At the r2SCAN+rVV10 level, CdMgSe2 (space group P-4m2) shows a distance to the next valence band of 0.00 eV.
According to r2SCAN+rVV10, C8H12Cl2N4Zn (space group P-1) has a distance to the next valence band of 0.04 eV.
At the r2SCAN+rVV10 level, C16H22N2 (space group P-1) shows a distance to the next valence band of 0.05 eV.
According to r2SCAN+rVV10, Ag4Hg3Sn2Se9 (space group P1) has a distance to the next valence band of 0.03 eV.
According to r2SCAN+rVV10, GaRb4Br5 (space group I4) has a distance to the next valence band of 1.19 eV.
According to r2SCAN+rVV10, C9H20Br4ClN (space group I-4) has a distance to the next valence band of 0.00 eV.
At the r2SCAN+rVV10 level, In2MoO10Te2 (space group P21/c) shows a distance to the next valence band of 0.00 eV.
According to r2SCAN, La2Ti3O9 (space group P-1) has a distance to the next valence band of 0.05 eV.
At the r2SCAN+rVV10 level, Bi3YS6 (space group P21/m) shows a distance to the next valence band of 0.12 eV.
According to r2SCAN, AgNb2F11 (space group Ibam) has a distance to the next valence band of 0.00 eV.
According to r2SCAN, tetragonal Na3PS4 (space group P-421c) has a distance to the next valence band of 0.00 eV.
According to r2SCAN, CuAu-ordered InGaP2 (space group P-4m2) has a distance to the next valence band of 0.00 eV.
At the r2SCAN level, Nd4Na5Ge4O16F (space group I-4) shows a distance to the next valence band of 0.00 eV.
According to r2SCAN, Cs2HgSiF6 (space group Fm-3m) has a distance to the next valence band of 2.29 eV.
At the r2SCAN+rVV10 level, PaLaSr2S6 (space group R3) shows a distance to the next valence band of 0.01 eV.
At the r2SCAN+rVV10 level, RbKGeS3 (space group C2/m) shows a distance to the next valence band of 0.01 eV.
At the r2SCAN+rVV10 level, BiBaBSe4 (space group C2/m) shows a distance to the next valence band of 0.40 eV.
At the r2SCAN+rVV10 level, C11H13FN2O5 (space group P-1) shows a distance to the next valence band of 0.24 eV.
At the r2SCAN+rVV10 level, IrAsCl2 (space group P3m1) shows a distance to the next valence band of 0.04 eV.
At the r2SCAN level, Cs2U2O16S3 (space group P-421m) shows a distance to the next valence band of 0.00 eV.
At the r2SCAN+rVV10 level, C9H27Si3Sn (space group R32) shows a distance to the next valence band of 0.01 eV.
At the r2SCAN+rVV10 level, Fr4Br3Cl (space group Pm-3m) shows a distance to the next valence band of 0.00 eV.
At the r2SCAN level, ZrNaRb2OF5 (space group I4mm) shows a distance to the next valence band of 0.00 eV.
According to r2SCAN+rVV10, C7H4Cl4FGaO (space group P21/m) has a distance to the next valence band of 0.10 eV.
At the r2SCAN level, Na3H2At (space group I4/mmm) shows a distance to the next valence band of 0.08 eV.
According to r2SCAN+rVV10, Ac2SeS2 (space group P-3m1) has a distance to the next valence band of 0.41 eV.
At the r2SCAN+rVV10 level, C7H7Br2N (space group P21/c) shows a distance to the next valence band of 0.00 eV.
According to r2SCAN, Sr3CdPtO6 (space group R-3c) has a distance to the next valence band of 0.13 eV.
According to r2SCAN+rVV10, Cs4RbNaSb2 (space group P-6m2) has a distance to the next valence band of 0.16 eV.
According to r2SCAN+rVV10, C4H12Br4PtS2 (space group P21/c) has a distance to the next valence band of 0.00 eV.
According to r2SCAN, Pb3GeO5 (space group P21) has a distance to the next valence band of 0.11 eV.
According to r2SCAN+rVV10, Sn3GeTe4 (space group R3m) has a distance to the next valence band of 0.00 eV.